First-principles data

With r2SCAN+rVV10, we obtain for wurtzite Al₀.₇₅Sc₀.₂₅N containing 8.33 at.% yttrium relative to total cations ((0001) film, +2% biaxial strain, one Al₃₂Sc₁₂Y₄N₄₈ SQS, single-domain) (remark: not checked against measurements) a stiffness coefficient C11 of 276 GPa, a stiffness coefficient C12 of 134 GPa, a stiffness coefficient C13 of 125 GPa, a stiffness coefficient C33 of 188 GPa and a stiffness coefficient C44 of 109 GPa.
With r2SCAN with HSE06 band edges, we obtain for an interstitial nickel atom (Niᵢ) in β-Ga₂O₃ (remark: a lower state may be missing; less sure for a partly filled d or f shell; the host's gap may be too narrow) an ε(+2/+1) − Ev of 2.49 eV, an Ec − ε(+2/+1) of 1.71 eV, an ε(+1/0) − Ev of 3.51 eV and an Ec − ε(+1/0) of 0.68 eV.
Calculations on H₃O⁺-assisted cleavage of the In–O bond by HF in water for the In(OH)₂(H₂O)-OIn(OH)₂(H₂O) cluster model of In₂O₃ (3 more waters included explicitly, 1 mol dm⁻³ etchant with its components already associated, metal first takes up the new ligand) with LC-ωPBE-D3(BJ)/SMD//B3LYP-D4 (remark: this method missed its lab check; the metal has fewer neighbors than in many solids, so may react far more easily than its film; the metal may hold too few waters; ωB97M-V's barriers on metals are below measured ones; forms with a further bridge, which can be much lower, were left out) yield a Δ‡G at 25 °C (greatest increase from the reactants or any preceding local minimum) of 62.1 kJ mol⁻¹ and a log10 of the reaction rate per bond in 1/s from the Eyring equation at 25 °C with the preassociated etchant complex at 1 M of 1.9.
Calculations on *HCN → *CN + *H on t-MoSi₂(112) (tetragonal phase, Si-terminated) with harmonic transition-state theory on rev-vdW-DF2 (remark: this method missed its lab check on barriers; the surface itself rearranges) yield a log10 kf(200 °C) in s⁻¹ of 0.7, a log10 kf(300 °C) in s⁻¹ of 3.0 and a log10 kf(400 °C) in s⁻¹ of 4.6.
With r2SCAN with HSE06 band edges, we obtain for a calcium dopant on an indium site (CaIn) in bixbyite In₂O₃ (space group Ia3̄) (24d Wyckoff site, 6-fold oxygen coordination, average distance 2.19 Å, chemical potentials equal to those of the pure elements) (remark: not checked against measurements) a ΔHf (EF = E_VBM + Eg/2) of -0.85 eV and a thermodynamically stable charge state at EF = E_VBM + Eg/2 of -1 e.
Calculations on monoclinic (P21/c) HfO2 with Nd on 6.25% of the cation sites and compensating vacancies on 1.56% of the O sites (clamped to the polar phase's (111) plane at +2% biaxial strain, in its own lowest orientation, one quasi-random Hf30Nd2O63 cell) with r2SCAN+rVV10 yield a V/N_cation of 33.71 Å^3 and a mean of the two in-plane normal stresses (positive in tension) of -2.1 GPa.
Calculations on a phosphorus dopant on an oxygen site (PO) in Ga1 In1 O4 Zn1 (space group P2/m) (cation-ordered model, O sublattice site surrounded by 2 Ga + 2 Zn at 2.03 Å on average, spin moment 1 μB at charge 0 and 0 μB at charge -1, higher-energy local minimum at charge -1) with DD-r2SCAN (remark: one charge is never the lowest (negative U); such values missed their lab check) yield an E_abs for electron photoemission to the conduction band from q = -1 (vertical) of 2.04 eV and a vertical PL energy, valence band hole captured by the defect at q = -1 of 2.04 eV.
With one-shot HSE06 on r2SCAN+rVV10 orbitals and geometries, we obtain for a t-Hf₀.₅Zr₀.₅O₂ (110) slab in vacuum (P42/nmc, 6 cation layers) (indexed on a 3.6 × 3.6 × 5.2 Å cell, Hf and Zr in alternate planes, at +1.5% biaxial strain, bare, held to its symmetry) (remark: not checked against measurements; keeps its phase only while its symmetry is held; the k-mesh can miss a band edge) a bulk-referenced electron affinity (average of the two surfaces) of 2.74 eV.